Simulation summary

compound	symmetry	system	functional	remark	result	expt.
Lu2CN2O2	P63/mmc	-	MACE-MPA-0 (machine-learned potential)	doubtful: the cell is unstable against strain in DFT	elastic constant C44 41.82 GPa; Poisson's ratio (Voigt–Reuss–Hill average) 0.341	-
Ni9In2GaN3	P-3m1	-	PET-OMat-S (machine-learned potential)	-	elastic constant C44 67.76 GPa; Poisson's ratio (Voigt–Reuss–Hill average) 0.359; longitudinal sound speed in the polycrystalline material 5.444 km/s; transverse sound velocity vt of the polycrystalline aggregate 2.556 km/s; Debye characteristic temperature from elastic data 381.9 K	-
VTlBa₂O₆	R-3	-	PET-OMAD-S (machine-learned potential)	doubtful: the cell is unstable against strain in DFT	elastic constant C44 49.33 GPa; Poisson's ratio (Voigt–Reuss–Hill average) 0.416; longitudinal sound speed in the polycrystalline material 4.711 km/s; transverse sound velocity vt of the polycrystalline aggregate 1.784 km/s; Debye characteristic temperature from elastic data 251.1 K	-
LiSc2CSn	P4/mmm	-	PET-OMAD-S (machine-learned potential)	-	elastic constant C44 49.90 GPa; Poisson's ratio (Voigt–Reuss–Hill average) 0.218; longitudinal sound speed in the polycrystalline material 5.978 km/s; transverse sound velocity vt of the polycrystalline aggregate 3.589 km/s; Debye characteristic temperature from elastic data 459.9 K	-
MoCs₂Cl₄IBr	I4mm	-	MACE-MPA-0 (machine-learned potential)	-	elastic constant C44 2.93 GPa; Poisson's ratio (Voigt–Reuss–Hill average) 0.266; longitudinal sound speed in the polycrystalline material 1.718 km/s; transverse sound velocity vt of the polycrystalline aggregate 0.970 km/s; Debye characteristic temperature from elastic data 95.54 K	-
CdLi₂Si	Fm-3m	-	rVV10	-	elastic constant C44 42.06 GPa; Poisson's ratio (Voigt–Reuss–Hill average) 0.327	-
Pb₄CdS₃Se₂	I4/mmm	-	PET-OMAD-S (machine-learned potential)	-	elastic constant C44 3.36 GPa; Poisson's ratio (Voigt–Reuss–Hill average) 0.342; longitudinal sound speed in the polycrystalline material 3.001 km/s; transverse sound velocity vt of the polycrystalline aggregate 1.472 km/s; Debye characteristic temperature from elastic data 166.4 K	-
CaMoO4	I41/a	at 16 GPa	PET-MAD-S 1.6 (machine-learned potential)	-	elastic constant C44 48.89 GPa; Poisson's ratio (Voigt–Reuss–Hill average) 0.414; longitudinal sound speed in the polycrystalline material 6.231 km/s; transverse sound velocity vt of the polycrystalline aggregate 2.384 km/s; Debye characteristic temperature from elastic data 358.8 K	CaMoO4 (I41/a) at ambient pressure: Poisson's ratio = 0.291 (293 K, Hill average from single-crystal elastic constants), longitudinal speed of sound = 5.634 km/s (293 K, Hill average from single-crystal elastic constants), Debye temperature = 432.8 K (298 K, from elastic constants, Hill average from single-crystal elastic constants, ultrasonic pulse); CaMoO4 (tetragonal 4/m, I41/a) at ambient pressure: C44 = 36.9 GPa (single crystal); CaMoO4 (tetragonal, I41/a) at ambient pressure: transverse speed of sound = 3.066 km/s (single crystal, 298 K, Hill average of single-crystal constants, adiabatic, ultrasonic pulse)